Calculated properties

Calculations on Pb2Se11 in P1, #1 with r2SCAN+rVV10 yield a magnetization M of 0.00 Bohr magnetons per atom.
Calculations on Pd3YS4 in Pm-3n, #223 with r²SCAN yield a cell volume per atom of 18.6 Å³/atom.